Calculated properties

amorphous In-Ga-Zn-O (In:Ga:Zn = 1:1:2), O atom (bonded to 1 Ga and 2 Zn; 3.87 Å from the defect) at interstitial H (charge +1; as a hydroxyl; nearest metals Zn at 2.6 Å, In at 2.6 Å, In at 2.8 Å, Zn at 2.8 Å and Ga at 3.0 Å) by r²SCAN (remark: such values missed their lab check; a learned potential made the glass) → nuclear quadrupole coupling constant C_Q of ¹⁷O 5.06 MHz, quadrupolar asymmetry parameter ηQ 0.16
a-InGaO (In:Ga = 1:1), O atom (bonded to 1 In and 2 Ga; 3.02 Å from the defect) at interstitial H (charge -1; as H on metal; nearest metals In at 1.7 Å, In at 2.0 Å, Ga at 3.2 Å, Ga at 3.5 Å and In at 3.5 Å) by LAK on r2SCAN geometries (remark: such values missed their lab check; a learned potential made the glass; usually not the lowest form at this charge; includes a lasting rearrangement of the glass) → nuclear quadrupole coupling constant C_Q of ¹⁷O 5.85 MHz